{"compound": "rhombohedral Sc4Pd2AuZn", "space_group": "R-3m", "method": "r2SCAN", "bulk modulus [GPa]": 108}
{"compound": "tetragonal Zn3MnO4", "space_group": "I-42m", "method": "r2SCAN+U", "mh* (ab plane) [m_0]": 1.8, "hole effective mass along [001] [m_0]": 3.2}
{"compound": "Ni14PtAl", "space_group": "Amm2", "method": "r2SCAN", "Pt atomic magnetic moment μ(Pt) [Bohr magnetons]": 0.20, "Al atomic magnetic moment μ(Al) [Bohr magnetons]": -0.03}
{"compound": "monoclinic Pd5Bi4", "space_group": "C2/m", "method": "r2SCAN", "bulk modulus [GPa]": 107}
{"compound": "tetragonal SrPd2Zn2", "space_group": "I4/mmm", "method": "r2SCAN", "remark": "metallic, and in good metals electrons carry most of the heat", "B/G ratio": 2.66, "longitudinal speed of sound [km/s]": 4.05, "transverse speed of sound [km/s]": 2.03, "Debye-averaged speed of sound [km/s]": 2.28, "θ_Debye [K]": 251, "amorphous limit of the lattice thermal conductivity [W/(m·K)]": 0.62}
{"compound": "MnPt5Zn6", "space_group": "Cmmm", "method": "r2SCAN", "first-neighbor distance r(Pt–Zn) [angstrom]": 2.63, "first-neighbor distance r(Mn–Zn) [angstrom]": 2.71}
{"compound": "monoclinic ScPd8Bi2", "space_group": "C2/m", "method": "r2SCAN", "mean imaginary part of the interband dielectric function from 800 to 2500 nm": 43}
{"compound": "Ba2CaF8", "space_group": "Cm", "method": "r2SCAN", "electron band mass [m_0]": 9.50}